Q: What does r2SCAN give for Ga3Au3Y (space group P21/m, #11)?
A: The ε″ (interband, 0.5 eV) is 85, the ε″ (interband, 0.75 eV) is 55, the ε″ (interband, 1 eV) is 47, the ε″ (interband, 1.25 eV) is 34, the ε″ (interband, 1.5 eV) is 25 and the ε″ (interband, 2 eV) is 23.

Task: estimate the r²SCAN+rVV10 result for LaBa4Se5 (space group I4/mmm, #139).
Answer: ε″ (interband, 3 eV) 1.2 and ε″ (interband, 5 eV) 5.3